DFT results

Q: What does r²SCAN give for CuHf2B3 [P-3m1, trigonal]?
A: The density is 10.92 g/cm³, the energy above competing phases is 101 meV/atom, the cohesive energy is 6.61 eV/atom and the states at Fermi level is 0.19 per eV per atom.

Task: estimate the r²SCAN result for Pt3IrSb4 [P-3m1, trigonal].
Answer: density 12.78 g/cm³, cohesive energy 4.68 eV/atom and states at Fermi level 0.39 per eV per atom

Task: estimate the r²SCAN result for ZrAs2 [P-3m1, trigonal].
Answer: density 5.88 g/cm³, cohesive energy 4.15 eV/atom and states at Fermi level 0.747 per eV per atom

Task: estimate the r²SCAN result for BiPbPt [P-62m, hexagonal].
Answer: density 13.78 g/cm³, energy above competing phases 105 meV/atom, cohesive energy 3.74 eV/atom and states at Fermi level 0.45 per eV per atom

Task: estimate the optB86b-vdW result for NbAlF8 [P-1, triclinic].
Answer: density 3.38 g/cm³ and energy above competing phases 2 meV/atom

Q: What does r2SCAN+rVV10 give for LaRbSe2 [R-3m, rhombohedral]?
A: The density is 4.72 g/cm³, the energy above competing phases is -141 meV/atom and the cohesive energy is 4.70 eV/atom.

Q: What does r²SCAN give for SiO2 [Ibam, orthorhombic]?
A: The density is 2.57 g/cm³, the energy above competing phases is -386 meV/atom and the cohesive energy is 6.47 eV/atom.
As measured, SiO2 (amorphous, silica glass) has a cohesive energy of 6.42 eV per atom (mean atomisation enthalpy). As measured, SiO2 (hexagonal quartz-like) has a density of 2.65 g/cm³.

Task: estimate the r²SCAN result for AlGaFeSe4 [P222, orthorhombic].
Answer: density 4.59 g/cm³, energy above competing phases 7 meV/atom and cohesive energy 3.75 eV/atom

Task: estimate the r²SCAN result for Al3HS4 [C2, monoclinic].
Answer: density 2.08 g/cm³, energy above competing phases 103 meV/atom and cohesive energy 4.06 eV/atom

Task: estimate the GGA-PBEsol result for Ta68CsS8 [P4/mmm, tetragonal].
Answer: density 14.45 g/cm³, energy above competing phases 23 meV/atom and states at Fermi level 0.99 per eV per atom

Task: estimate the r²SCAN result for zinc-blende Sn0.5Ge0.5.
Answer: density 5.52 g/cm³, cohesive energy 3.54 eV/atom and states at Fermi level 0.00 per eV per atom

Task: estimate the r²SCAN result for Ir4Pt3PdNi8O32 [Pmm2, orthorhombic].
Answer: density 8.53 g/cm³, energy above competing phases 29 meV/atom, cohesive energy 4.53 eV/atom and states at Fermi level 0.41 per eV per atom

Task: estimate the r²SCAN result for Ir2Fe2Mg [P4/nmm, tetragonal].
Answer: density 11.93 g/cm³, energy above competing phases 55 meV/atom, cohesive energy 5.27 eV/atom and states at Fermi level 0.42 per eV per atom

Q: What does r²SCAN give for Zn3BN3 [R3c, rhombohedral]?
A: The density is 5.60 g/cm³ and the cohesive energy is 3.85 eV/atom.

Task: estimate the r²SCAN result for MgTiGe3O9 [R-3].
Answer: density 5.35 g/cm³, energy above competing phases 50 meV/atom and cohesive energy 5.40 eV/atom

Q: What does GGA-PBEsol give for Ti7TeO16 [Cm, monoclinic]?
A: The density is 4.20 g/cm³ and the energy above competing phases is 51 meV/atom.

Q: What does r2SCAN+rVV10 give for CuLa6Cs5Se12 [P321, trigonal]?
A: The density is 4.90 g/cm³, the energy above competing phases is 36 meV/atom and the cohesive energy is 4.71 eV/atom.

Task: estimate the r²SCAN result for Ta3Ba3O10 [Cmmm, orthorhombic].
Answer: density 7.53 g/cm³, energy above competing phases 55 meV/atom, cohesive energy 6.86 eV/atom and states at Fermi level 0.19 per eV per atom

Task: estimate the r2SCAN+rVV10 result for Bi9Te13 [Cm].
Answer: density 6.20 g/cm³, energy above competing phases 85 meV/atom, cohesive energy 2.70 eV/atom and states at Fermi level 0.12 per eV per atom

Q: What does r²SCAN give for Al3Ni4Ge [R3, rhombohedral]?
A: The density is 6.65 g/cm³, the energy above competing phases is 29 meV/atom and the states at Fermi level is 0.24 per eV per atom.

Task: estimate the r²SCAN result for Sn3Zr10Ge4 [P31m, trigonal] (spin-restricted).
Answer: density 7.28 g/cm³, cohesive energy 5.61 eV/atom and states at Fermi level 0.487 per eV per atom

Task: estimate the r2SCAN+rVV10 result for Ag2SiTe2Se [Cmc21].
Answer: density 5.74 g/cm³, energy above competing phases 69 meV/atom and cohesive energy 3.26 eV/atom

Q: What does r2SCAN+rVV10 give for Al23O7 [P3m1, trigonal]?
A: The density is 3.07 g/cm³, the energy above competing phases is 96 meV/atom, the cohesive energy is 4.75 eV/atom and the states at Fermi level is 0.22 per eV per atom.

Task: estimate the r²SCAN result for MgB12H12 [R-3].
Answer: density 1.16 g/cm³, energy above competing phases -123 meV/atom and cohesive energy 4.43 eV/atom

Task: estimate the r²SCAN result for K4BaOC2N4 [C2/m, monoclinic].
Answer: density 2.96 g/cm³, energy above competing phases 26 meV/atom and cohesive energy 4.49 eV/atom

Q: What does r²SCAN give for PtCo3CsO8 [P6_3/mmc, hexagonal]?
A: The density is 5.08 g/cm³, the energy above competing phases is 19 meV/atom, the cohesive energy is 4.51 eV/atom and the states at Fermi level is 0.05 per eV per atom.

Task: estimate the r²SCAN result for Pb2Pt5Sc [I4/mmm, tetragonal].
Answer: density 14.42 g/cm³, energy above competing phases 90 meV/atom, cohesive energy 5.38 eV/atom and states at Fermi level 0.56 per eV per atom

Q: What does r2SCAN+rVV10 give for CrVSbO8 [C2221]?
A: The density is 3.35 g/cm³, the energy above competing phases is 85 meV/atom and the cohesive energy is 4.94 eV/atom.

Q: What does r2SCAN+rVV10 give for Sn2RuH6 [Fm-3m, cubic]?
A: The density is 5.94 g/cm³, the energy above competing phases is 290 meV/atom and the cohesive energy is 2.85 eV/atom.

Q: What does r²SCAN give for Pt4YK [P6/mmm, hexagonal]?
A: The density is 10.75 g/cm³, the energy above competing phases is 119 meV/atom, the cohesive energy is 5.27 eV/atom and the states at Fermi level is 0.16 per eV per atom.

Q: What does r²SCAN give for NaCa4Ag2Te6 [R-3m]?
A: The density is 4.84 g/cm³, the cohesive energy is 3.49 eV/atom and the states at Fermi level is 0.398 per eV per atom.

Task: estimate the r2SCAN+rVV10 result for GaTlO2 [I-42d, tetragonal].
Answer: density 8.09 g/cm³, energy above competing phases 29 meV/atom and cohesive energy 4.35 eV/atom